{"compound": "3R-CuLaO2", "method": "DFT-PBEsol", "εs": 13}